Calculated properties

crystal; system; method; remark; E_seg vs. substitutional solute in bulk W (E_seg < 0: segregation favored) [eV]
Si at the Σ17 (530)[001] symmetric tilt grain boundary in bcc W; substituting for W 1.6 Å from the boundary plane, one solute atom per 0.88 nm²; r²SCAN; this method missed its lab check; -1.01